{"compound": "conversion of surface-bound N2H4 to surface-bound NH2NH and one H adatom on Ru(0001) with acac preadsorbed at an areal density of 2.5 nm⁻²", "system": "1.59 nm² cell, acac: acetylacetonate", "method": "rev-vdW-DF2", "remark": "not checked against measurements", "reaction energy with each species adsorbed separately [eV]": 0.35}
{"compound": "conversion of adsorbed CH2C(O)CHC(CH2)O and adsorbed oxygen into adsorbed CH2C(O)CHC(CH)O and adsorbed OH on Mo(321)", "method": "rev-vdW-DF2", "remark": "not checked against measurements", "reaction energy with each species adsorbed separately [eV]": 0.05}